Within RPBE//r2SCAN+rVV10, the etch step (*Ge)3GeH + HF(g) + H2O(g) → (*Ge)2GeHF + *GeH + H2O(g) (HF breaking the Ge-Ge back bond, with H2O as the proton's relay) on (111) surface of germanium with every outermost atom terminated by a single hydrogen atom (1.25 nm² slab model) (remark: not checked against measurements) is found to have a co-adsorption energy of both molecules before reaction (negative if bound) of -0.19 eV, a reaction energy (from the separated reactants to the separated products) of 0.92 eV, a reaction energy (from the separated reactants to the adsorbed products, before desorption) of 0.88 eV and a desorption energy of the gaseous product of 0.04 eV. Within HSE06-D3(BJ)//r2SCAN+rVV10 with a CCSD(T) cluster correction, the etch step (*O)3SiF + HCl(g) + H2O(g) → (*O)2SiClF + *OH + H2O(g) (HCl breaking the Si-O back bond, with H2O as the proton's relay) on amorphous SiO2 with a surface OH concentration of 4.1 × 10¹⁴ cm⁻² (at the Si atom initially bonded to one F (1.58 Å) and three O (1.60, 1.61, 1.63 Å), 1.63 Å bond cleaved, 1.45 nm² surface cell) (remark: not checked against measurements; one patch of a glass that a learned potential made; one site of one small amorphous model; the reference surface relaxed to a lower form; the surface is metastable, as it has a lower form) is found to have a co-adsorption energy of both molecules before reaction (negative if bound) of -0.80 eV, a reaction energy (from the separated reactants to the separated products) of -0.61 eV, a reaction energy (from the separated reactants to the adsorbed products, before desorption) of -1.33 eV and a desorption energy of the gaseous product of 0.73 eV. Within rev-vdW-DF2//r2SCAN+rVV10, the etch step (*Si)2(*SiH)SiF + HF(g) + H2O(g) → (*Si)(*SiH)SiF2 + *SiH + H2O(g) (HF breaking the Si-Si back bond, with H2O as the proton's relay; biaxially strained by -2%) on Si(100)-2×1 with the dangling bond of every dimer atom saturated by one H (1.14 nm² slab model) (remark: not checked against measurements) is found to have a co-adsorption energy of both molecules before reaction (negative if bound) of -0.82 eV, a reaction energy (from the separated reactants to the separated products) of -0.67 eV, a reaction energy (from the separated reactants to the adsorbed products, before desorption) of -0.93 eV and a desorption energy of the gaseous product of 0.27 eV. The etch step (*Si)Si(OH)3 + H2O(g) + H2O(g) → *SiH + H2O(g) + Si(OH)4(g) (H2O breaking the last Si-Si back bond, with a second H2O as the proton's relay; once the site has reacted with 2 H2O) on (100)-oriented Si0.5Ge0.5 with a 2×1 surface whose dimer atoms each carry one H (Si–O = 1.63/1.64/1.65 Å and Si–Si = 2.36 Å at the reacting Si before scission of its 2.36 Å bond, 1.22 nm² supercell) was studied in RPBE//r2SCAN+rVV10 (remark: not checked against measurements; one random arrangement of the alloy), where its co-adsorption energy of both molecules before reaction (negative if bound) equals -0.40 eV. The etch step (*N)2(*NH)SiBr + HF(g) + H2O(g) → (*N)2SiBrF···*NH2 + H2O(g) (HF adding across the Si-N back bond (to *NH), with H2O as the proton's relay) on (0001)-oriented β-Si3N4 covered by NH2 and NH species at respective areal densities of 6.0 and 6.0 per nm² (1.50 nm² slab model) was studied in HSE06-D3(BJ)//r2SCAN+rVV10 with a ωB97M-V cluster correction (remark: not checked against measurements), where its co-adsorption energy of both molecules before reaction (negative if bound) equals -1.07 eV. Within r2SCAN+rVV10, the etch step (*C)3SiH + H2O(g) + H2O(g) → (*C)3Si(OH) + H2(g) + H2O(g) (H2O replacing H, with a second H2O as the proton's relay) on 4H-SiC(0001), with one H on each top Si atom (0.98 nm² cell) (remark: not checked against measurements; on the hexagonally stacked one of this polytype's two terraces) is found to have a co-adsorption energy of both molecules before reaction (negative if bound) of -0.47 eV, a reaction energy (from the separated reactants to the separated products) of -0.97 eV, a reaction energy (from the separated reactants to the adsorbed products, before desorption) of -1.26 eV and a desorption energy of both gaseous products of 0.30 eV.